Calculated properties

Q: What does rev-vdW-DF2 give for an In_Pb center in litharge (PbO) (1 in every 16 substituted)?
A: The net spin magnetisation per cell is 0.999 Bohr magnetons and the maximum atom-resolved spin moment is 0.232 Bohr magnetons.